First-principles data

Crystal  Symmetry  System  Functional  Remark  Result
tetragonal Ti2PtSi2  P4/mbm  -  DFT (PBEsol)  doubtful  e-ph resistivity at 300 K (I ∥ ab) 88.21 μΩ-cm; e-ph resistivity at 300 K (I ∥ c) 128.4 μΩ-cm; electron-phonon mass enhancement parameter λ 0.396; electronic mean free path ℓ at 300 K 3.092 nm
TiNbNi2Zn2  P-3m1  -  r2SCAN meta-GGA  -  e-ph resistivity at 300 K (I ∥ ab) 26.08 μΩ-cm; e-ph resistivity at 300 K (I ∥ c) 12.34 μΩ-cm; electron-phonon mass enhancement parameter λ 0.300; electronic mean free path ℓ at 300 K 7.072 nm
SrSnC  P4/nmm  -  r2SCAN meta-GGA  doubtful  e-ph resistivity at 300 K (I ∥ ab) 41.36 μΩ-cm; e-ph resistivity at 300 K (I ∥ c) 43.57 μΩ-cm; electron-phonon mass enhancement parameter λ 0.169; electronic mean free path ℓ at 300 K 11.27 nm
tetragonal SrZn2  I41/amd  -  DFT (PBEsol)  -  e-ph resistivity at 300 K (I ∥ ab) 27.48 μΩ-cm; e-ph resistivity at 300 K (I ∥ c) 31.84 μΩ-cm; electron-phonon mass enhancement parameter λ 0.536; electronic mean free path ℓ at 300 K 5.120 nm
tetragonal HfPtAg2  I4/mmm  lattice parameters set to HfPtPd2 values  r2SCAN meta-GGA  -  e-ph resistivity at 300 K (I ∥ ab) 14.27 μΩ-cm; e-ph resistivity at 300 K (I ∥ c) 33.11 μΩ-cm; electron-phonon mass enhancement parameter λ 0.294; electronic mean free path ℓ at 300 K 12.32 nm
tetragonal SrRuIrAs2  I-4m2  lattice parameters set to BaRuIrAs2 values  r2SCAN meta-GGA  -  e-ph resistivity at 300 K (I ∥ ab) 51.67 μΩ-cm; e-ph resistivity at 300 K (I ∥ c) 119.5 μΩ-cm; electron-phonon mass enhancement parameter λ 0.530; electronic mean free path ℓ at 300 K 3.772 nm
CaPdP  P63/mmc  -  r2SCAN meta-GGA  -  e-ph resistivity at 300 K (I ∥ ab) 20.95 μΩ-cm; electron-phonon mass enhancement parameter λ 0.645; electronic mean free path ℓ at 300 K 4.691 nm
Ti2AuC  P63/mmc  -  r2SCAN meta-GGA  -  e-ph resistivity at 300 K (I ∥ ab) 55.52 μΩ-cm; e-ph resistivity at 300 K (I ∥ c) 47.66 μΩ-cm; electron-phonon mass enhancement parameter λ 0.777; electronic mean free path ℓ at 300 K 2.966 nm
trigonal SrYZn2Si2  P-3m1  -  r2SCAN meta-GGA  -  e-ph resistivity at 300 K (I ∥ ab) 35.66 μΩ-cm; e-ph resistivity at 300 K (I ∥ c) 334.7 μΩ-cm; electron-phonon mass enhancement parameter λ 0.312; electronic mean free path ℓ at 300 K 5.630 nm
ScCu2Si2  I4/mmm  -  DFT (PBEsol)  -  e-ph resistivity at 300 K (I ∥ ab) 9.253 μΩ-cm; e-ph resistivity at 300 K (I ∥ c) 10.07 μΩ-cm; electron-phonon mass enhancement parameter λ 0.161; electronic mean free path ℓ at 300 K 19.34 nm
hexagonal Ti6InSb2  P-62m  -  r2SCAN meta-GGA  doubtful  e-ph resistivity at 300 K (I ∥ ab) 135.9 μΩ-cm; e-ph resistivity at 300 K (I ∥ c) 31.95 μΩ-cm; electron-phonon mass enhancement parameter λ 0.208; electronic mean free path ℓ at 300 K 5.336 nm
Zr3PdCu2Al3  P-62m  -  r2SCAN meta-GGA  -  e-ph resistivity at 300 K (I ∥ ab) 70.42 μΩ-cm; e-ph resistivity at 300 K (I ∥ c) 24.57 μΩ-cm; electron-phonon mass enhancement parameter λ 0.252; electronic mean free path ℓ at 300 K 5.930 nm
tetragonal RuNiAgAl2  I4mm  (001) in-plane biaxial strain of +1.5%  r2SCAN meta-GGA  -  e-ph resistivity at 300 K (I ∥ ab) 10.22 μΩ-cm; e-ph resistivity at 300 K (I ∥ c) 13.65 μΩ-cm; electron-phonon mass enhancement parameter λ 0.215; electronic mean free path ℓ at 300 K 12.51 nm
WN  Pm-3m  +1% biaxial strain in the (001) plane  DFT (PBEsol)  -  e-ph resistivity at 300 K (I ∥ ab) 18.63 μΩ-cm; e-ph resistivity at 300 K (I ∥ c) 18.07 μΩ-cm; electron-phonon mass enhancement parameter λ 0.539; electronic mean free path ℓ at 300 K 6.420 nm
tetragonal Zn5AuCu2  I4/mmm  lattice parameters set to Pd5AuCu2 values  DFT (PBEsol)  doubtful  e-ph resistivity at 300 K (I ∥ ab) 6.548 μΩ-cm; electron-phonon mass enhancement parameter λ 0.406; electronic mean free path ℓ at 300 K 14.00 nm
CaLaPd  I4mm  -  r2SCAN meta-GGA  -  e-ph resistivity at 300 K (I ∥ ab) 43.51 μΩ-cm; e-ph resistivity at 300 K (I ∥ c) 63.88 μΩ-cm; electron-phonon mass enhancement parameter λ 0.514; electronic mean free path ℓ at 300 K 3.776 nm
ZrTiNSe  P-6m2  -  r2SCAN meta-GGA  -  e-ph resistivity at 300 K (I ∥ ab) 26.43 μΩ-cm; e-ph resistivity at 300 K (I ∥ c) 46.25 μΩ-cm; electron-phonon mass enhancement parameter λ 0.471; electronic mean free path ℓ at 300 K 5.019 nm
YPt2Li  I4/mmm  on the lattice of YPt2Cu  r2SCAN meta-GGA  -  e-ph resistivity at 300 K (I ∥ ab) 17.48 μΩ-cm; e-ph resistivity at 300 K (I ∥ c) 23.39 μΩ-cm; electron-phonon mass enhancement parameter λ 0.482; electronic mean free path ℓ at 300 K 6.956 nm
trigonal Hf2C  P-3m1  -  r2SCAN meta-GGA  -  e-ph resistivity at 300 K (I ∥ ab) 21.41 μΩ-cm; e-ph resistivity at 300 K (I ∥ c) 44.84 μΩ-cm; electron-phonon mass enhancement parameter λ 0.381; electronic mean free path ℓ at 300 K 6.080 nm
ScTi2Ga4  I4/mmm  -  DFT (PBEsol)  -  e-ph resistivity at 300 K (I ∥ ab) 41.98 μΩ-cm; e-ph resistivity at 300 K (I ∥ c) 21.31 μΩ-cm; electron-phonon mass enhancement parameter λ 0.350; electronic mean free path ℓ at 300 K 4.886 nm
tetragonal Zr4CN3  I4/mmm  -  r2SCAN meta-GGA  -  e-ph resistivity at 300 K (I ∥ ab) 12.70 μΩ-cm; e-ph resistivity at 300 K (I ∥ c) 25.55 μΩ-cm; electron-phonon mass enhancement parameter λ 0.593; electronic mean free path ℓ at 300 K 7.068 nm
tetragonal Hf2SiAs3  P-4m2  -  DFT (PBEsol)  -  e-ph resistivity at 300 K (I ∥ ab) 22.10 μΩ-cm; e-ph resistivity at 300 K (I ∥ c) 103.5 μΩ-cm; electron-phonon mass enhancement parameter λ 0.448; electronic mean free path ℓ at 300 K 7.822 nm
rhombohedral Lu2GaTe  R-3m  -  r2SCAN meta-GGA  -  e-ph resistivity at 300 K (I ∥ ab) 30.48 μΩ-cm; e-ph resistivity at 300 K (I ∥ c) 96.17 μΩ-cm; electron-phonon mass enhancement parameter λ 0.391; electronic mean free path ℓ at 300 K 6.752 nm
tetragonal Ru2AlP  P4/mmm  -  r2SCAN meta-GGA  -  e-ph resistivity at 300 K (I ∥ ab) 6.629 μΩ-cm; e-ph resistivity at 300 K (I ∥ c) 8.133 μΩ-cm; electron-phonon mass enhancement parameter λ 0.234; electronic mean free path ℓ at 300 K 27.21 nm
hexagonal Ni2SnSb  P-6m2  (0001) in-plane biaxial strain of +1.2%  DFT (PBEsol)  -  e-ph resistivity at 300 K (I ∥ ab) 5.856 μΩ-cm; e-ph resistivity at 300 K (I ∥ c) 14.88 μΩ-cm; electron-phonon mass enhancement parameter λ 0.248; electronic mean free path ℓ at 300 K 13.90 nm
trigonal TaTiN2  P31m  -  r2SCAN meta-GGA  -  e-ph resistivity at 300 K (I ∥ ab) 78.41 μΩ-cm; e-ph resistivity at 300 K (I ∥ c) 99.80 μΩ-cm; electron-phonon mass enhancement parameter λ 0.938; electronic mean free path ℓ at 300 K 2.935 nm
BaZn3Al4  P4/mmm  -  r2SCAN meta-GGA  -  e-ph resistivity at 300 K (I ∥ ab) 9.702 μΩ-cm; e-ph resistivity at 300 K (I ∥ c) 39.55 μΩ-cm; electron-phonon mass enhancement parameter λ 0.341; electronic mean free path ℓ at 300 K 12.58 nm
tetragonal ZrTa2W  P4/mmm  -  r2SCAN meta-GGA  -  e-ph resistivity at 300 K (I ∥ ab) 33.10 μΩ-cm; e-ph resistivity at 300 K (I ∥ c) 58.91 μΩ-cm; electron-phonon mass enhancement parameter λ 1.511; electronic mean free path ℓ at 300 K 2.078 nm
trigonal Ti2W3CN4  P3m1  -  r2SCAN meta-GGA  -  e-ph resistivity at 300 K (I ∥ ab) 31.31 μΩ-cm; e-ph resistivity at 300 K (I ∥ c) 155.5 μΩ-cm; electron-phonon mass enhancement parameter λ 0.397; electronic mean free path ℓ at 300 K 5.728 nm
tetragonal PdNiCuGa  I-4m2  -  r2SCAN meta-GGA  -  e-ph resistivity at 300 K (I ∥ ab) 5.622 μΩ-cm; e-ph resistivity at 300 K (I ∥ c) 2.914 μΩ-cm; electron-phonon mass enhancement parameter λ 0.159; electronic mean free path ℓ at 300 K 24.99 nm
rhombohedral Ba2MgPd  R3m  -  r2SCAN meta-GGA  -  e-ph resistivity at 300 K (I ∥ ab) 53.64 μΩ-cm; e-ph resistivity at 300 K (I ∥ c) 45.52 μΩ-cm; electron-phonon mass enhancement parameter λ 0.217; electronic mean free path ℓ at 300 K 9.026 nm
hexagonal Ru5Cu  P-62m  lattice parameters set to Ru5Pt values  DFT (PBEsol)  -  e-ph resistivity at 300 K (I ∥ ab) 33.40 μΩ-cm; e-ph resistivity at 300 K (I ∥ c) 25.91 μΩ-cm; electron-phonon mass enhancement parameter λ 0.452; electronic mean free path ℓ at 300 K 3.883 nm